First-principles data

When AgCo<sub>3</sub>Cr<sub>4</sub>O<sub>12</sub> (space group Im-3, No. 204) is calculated with PBE+U, the largest spin moment on one atom is 2.820 μB.
We ran DFT-PBEsol on Al<sub>2</sub>GaInO<sub>6</sub> (space group Cm, No. 8) (+4.5% biaxial strain in the (100) plane, other dimensions held) and found that its energy relative to the unstrained cell is 50.42 meV/atom and its mean in-plane stress, positive in tension is 15.24 GPa.
We ran DFT-r2SCAN on TaCrSiC (space group P-3m1) (at 15 GPa) and found that its density of states within about 0.2 eV of the Fermi level is 0.629 states/eV per atom.
When Ga<sub>5</sub>In<sub>3</sub>N<sub>8</sub> (space group P3m1, No. 156) is calculated with DFT-PBE, the volume is 13.4 Å³ per atom.